beta-silicon nitride, +1% [0001] uniaxial strain, lateral dimensions fixed / PBE0@PBE / computed Eg 6.21 eV; vs observed: unstrained Si3N4 (amorphous): band gap 5.0 eV (298 K)
Cu2Se (copper(I) selenide) (#224), external pressure of 3 GPa / GGA-PBE / computed Eg 1.68 eV; vs observed: Cu2Se (phase not stated) at ambient pressure: band gap 1.2 eV (298 K, direct)
CuCr4AlTe8 (copper chromium aluminum telluride) (#216), uniaxial strain ∥ [110]: +1.2% / GGA-PBE / computed Eg 0.00 eV
ZrSnSe4 (zirconium tin selenide) (#10), under biaxial strain of -3% in the (100) plane / PBE+D3(BJ) / computed Eg 0.00 eV